Crystal	Symmetry	System	Method	Remark	m$_{e}$* [mₑ]
ZrSHCl	R3m	-	optB86b-vdW	-	0.98
C$_{4}$H$_{7}$BrINTe$_{2}$	Cc	at a pressure of 6 GPa	DFT-LDA	-	1.50
C28H30O2S2	P-1	at 1.5 GPa	r2SCAN+D4	-	1.35
Mg$_{2}$ZrPbO$_{6}$	R3	+3% biaxial (0001) strain at constant perpendicular cell length	HSE06 hybrid DFT	-	0.53
TeP2O6F2	P-3	-	r2SCAN+rVV10	-	1.13
Cd$_{2}$Al$_{3}$GaTe$_{8}$	C2	-	r2SCAN meta-GGA	-	0.50
Al$_{2}$PAs	Pmn2$_{1}$	uniaxial strain ∥ [010]: +1.2%	OFR2	-	0.33
Li$_{2}$InGaSe$_{4}$	I-42m	-	SOGGA	-	0.12
C$_{2}$Cl$_{4}$N$_{3}$P	Cmcm	+1% biaxial strain parallel to (001)	r2SCAN+D3(BJ)	doubtful	4.63
C$_{6}$Br$_{3}$F$_{3}$	C2/c	-	rev-vdW-DF2	-	0.68
C14H9I	Pnma	at 3 GPa	r2SCAN+D4+SOC	doubtful	0.99
Ga$_{2}$Al$_{4}$P$_{5}$As	Cm	+3% biaxial (001) strain at constant perpendicular cell length	DFT-LDA	-	0.37
Cs$_{6}$TeSO$_{8}$F$_{2}$	F-43m	+1.5% biaxial strain parallel to (111)	HSE06 hybrid DFT	-	0.75
Li$_{2}$AgF$_{3}$	P-3m1	at a pressure of 1.5 GPa	HSE06 hybrid DFT	-	1.14
PbBi$_{2}$S$_{4}$	R-3m	-	HSE06 hybrid DFT	-	0.23
Sn$_{2}$ZrPbO$_{6}$	P4mm	at a pressure of 5 GPa	DFT (PBEsol)	-	0.33
C14H12O8S4	P-1	+3.6% uniaxial strain along [100]	r2SCAN meta-GGA	-	3.61
C$_{2}$H$_{5}$N$_{3}$O$_{3}$	Cc	at a pressure of 2 GPa	DFT-LDA	-	2.16
AgAuCaO$_{2}$	C2/c	-	mBJ	-	0.87
ScIn$_{2}$BN$_{4}$	R3m	-	HSE06 hybrid DFT	-	0.17
Ca$_{3}$SeTe$_{2}$	P-3m1	-	HSE06 hybrid DFT	-	0.35
C$_{7}$H$_{3}$F$_{2}$As	P2$_{1}$/m	at a pressure of 4 GPa	DFT-LDA	-	1.79
LiCu2SbS4	I-42m	-	N12	-	0.20
CaPtO3	P6322	-	r2SCAN+D3(BJ)	doubtful	1.80